Simulation summary

When InCaSeS (R3m, rhombohedral) (with the lattice vectors of CaYSeS) is calculated with DFT-PBEsol, the calculated band gap is 0.00 eV.
When nickel boride (Ni$_2$B) (I4/mcm, tetragonal) (+2.4% uniaxial strain parallel to [001]) is calculated with DFT-PBEsol, the calculated band gap is 0.00 eV. As measured, unstrained Ni2B (I4/mcm) has a band gap of 0 eV (metallic, no gap).
When BaRh2GeAs (I4mm) (+3% biaxial strain in the (001) plane) is calculated with HISS+SOC, the calculated band gap is 0.00 eV.
When TaV3CN (Imm2) is calculated with DFT-HSE06, the calculated band gap is 0.00 eV.
When Zn$_2$SSe (P3m1, trigonal) (biaxially strained by +0.5% in the (0001) plane) is calculated with DD-RSH-CAM, the calculated band gap is 3.13 eV.
When the Al-Rh-Ni compound Al$_4$RhNi (I422, tetragonal) is calculated with DFT-PBEsol, the calculated band gap is 0.00 eV.
We ran DFT (LDA) on niobium vanadium oxide (Nb$_3$VO$_{10}$) (P1, triclinic) and found that its calculated band gap is 2.31 eV.
When platinum lithium silver antimonide (PtLiAgSb) (F$\bar{4}$3m, cubic) is calculated with vdW-DF3-opt2, the calculated band gap is 0.00 eV.